DFT results

a-InGaZnO₄ (cooling rate 270 K/ps), Zn atom (bonded to 3 O at 1.85 to 2.01 Å), sample 1, generated by quenching, no defect introduced / HSE06 on r²SCAN geometries (remark: such values missed their lab check; a learned potential made the glass) / ⁶⁷Zn quadrupolar coupling constant C_Q 50.7 MHz
SiOCH, modeled as methylated amorphous SiO₂ with 2.8 Si-CH₃ and 1.4 OH per nm², inhibitor layer of dichlorodimethylsilane (bound by SiMe2Cl2 + H* → SiC2H6Cl* + HCl), 1.45 nm² supercell / HSE06-D3(BJ)//r²SCAN+rVV10 (remark: r2SCAN+rVV10 missed its lab check on layers' densities and losses; another form might fill its gaps; one patch of a glass that a learned potential made; the slab may have a lower form; this layer may not form) / maximum coverage before sites run out or added molecules gain over 0.5 eV less than the first 0.7 molecules per nm²
dissociative (e,2e) reaction of gas-phase WH₅ leading to neutral WH₄ and the H⁺ ion / CCSD(T)//ωB97X-D3(BJ) (remark: not checked against measurements) / thermodynamic energy threshold E_thr at 0 K 15.97 eV
dipolar dissociation (DD) channel e⁻ + SnF₂Cl → F⁻ + [SnFCl]⁺ + e⁻ (gas phase) / PBE0-D3(BJ)//ωB97X-D3(BJ) (remark: not checked against measurements) / thermodynamic energy threshold E_thr at 0 K 9.82 eV
gaseous RuOI2, name: diiodooxoruthenium / B2GP-PLYP-D3(BJ)//ωB97X-D3(BJ) (remark: not checked against measurements; a ground state's spin is unsure; spin-contaminated) / IP_vert 8.57 eV
aqueous cleavage of the Ge-Si bond of GeH-Si at a corner of a ten-atom cage cut from silicon and capped with H, as on a (111) face, with Si elsewhere (a cluster model of SiGe) by water, adduct-free direct route in pure H₂O, 3 explicit waters in addition to the reactants / ωB97M-V/SMD//B3LYP-D4 (remark: this method missed its lab check; ωB97M-V's barriers for Ge and SiGe are far above those from measured etch rates) / ΔG‡(25 °C, largest rise from reactants or any earlier minimum) 195.2 kJ mol⁻¹ / log10 of the reaction rate per bond in 1/s from the Eyring equation for pure water at 25 °C -21.4
slab model of the tetragonal Hf₀.₅Zr₀.₅O₂ (110) surface (P42/nmc, free-standing, 6 cation layers), indexed with a = 3.6 Å, b = 3.6 Å, c = 5.2 Å, Hf and Zr on alternating planes, each surface with 1 × (2 Cl in place of one O) per 26 Å² / r²SCAN+rVV10 (remark: not checked against measurements; the film left that phase as it relaxed, and what it became depends on the search; the k-mesh can miss a band edge) / two-surface average ionization energy (IE) 7.70 eV / mean of the top- and bottom-surface EAs 4.38 eV / calculated band gap (counting any surface states) 3.32 eV
wurtzite GaN with B on 12.5% of the cation sites, stress-free, one quasi-random Ga42B6N48 cell, single domain / r²SCAN+rVV10 (remark: not checked against measurements) / e31 -0.30 C m⁻² / e15 -0.20 C m⁻² / e31,f piezoelectric coefficient of a substrate-clamped film -0.38 C m⁻²
Ir(211) with adsorbed cyclo-CCCH₂CH₂CHCCH₂CH / r²SCAN+rVV10//rev-vdW-DF2 (remark: the same calculation in rev-vdW-DF2 missed its lab check) / formation energy referenced to gas-phase CH₄ and H₂ 6.77 eV
a free-standing (100) film of 2 cation layers cut from polar orthorhombic (Pca21) HfO2, polar axis c, with 2 × (O replaced by 2 F) on each face per 25 Å² cell / r²SCAN+rVV10 (remark: the same calculation in HSE06 missed its lab check; the k-mesh can miss a band edge) / E_vac − E_VBM(bulk) averaged over both surfaces 9.70 eV
bulk SnF4 [I4/mmm], etch reaction SnF4(s) + 3 Hacac(g) → SnF(acac)3(g) + 3 HF(g) / r²SCAN+rVV10 / energy change of the overall reaction per etched atom 1.77 eV
interstitial-type O defect near the boundary of non-crystalline Al₂O₃ on non-crystalline InGaZn₄O₇, site in a-InGaZn₄O₇ at 2.5 Å from interface no. 2, coordinated by 3 In in the 0 state and by 3 In in the -2 state / hybrid DFT (HSE06) (remark: one site in one model; a metastable level; the glass itself may hold the carrier; the defect moves or rebonds away from this site; this method missed its lab check; includes rebonding) / offset ΔQ of the potential energy minima in the configuration coordinate diagram, 0/-1 19.4 amu^½ Å
gas-phase dissociation ZrCl3(NEt2)⁺ → ZrCl2(NEt2)⁺ (rearranged) + Cl / ωB97M-V//ωB97X-D3(BJ) (remark: not checked against measurements) / dissociation energy at 0 K 3.18 eV
gaseous SnH2I⁺, singlet, cation of: dihydridoiodotin / ωB97X-D3(BJ) / zero-point energy 0.374 eV
Si₂₂C₂₂O₃₃H₆₆ model of organosilicate glass (SiCOH) with a methyl-to-silicon ratio of 1, one N2 molecule, transition state at a single cell's bottleneck: centre to nearest atom of the empty glass 1.94 Å, shortest guest–glass separation N···H 2.44 Å / r²SCAN+rVV10 (remark: the glass is a bond-switching model; what the saddle joins is unconfirmed; a lower path may be missing; the top is approximate, as no saddle converged) / net charge of the molecule from Bader analysis -0.02 e / molecular bond length 1.112 Å / maximum atomic displacement of the glass 1.22 Å / glass strain energy 0.25 eV
wurtzite GaN with 25% Sc on the cation sublattice, (0001) film, equibiaxial strain +3%, one SQS realization, cell contents Ga₃₆Sc₁₂N₄₈ / DFT (PBEsol) (remark: the same calculation in r2SCAN+rVV10 missed its lab check) / electronic dielectric constant in the basal plane 6.37 / optical dielectric constant along the c-axis 6.52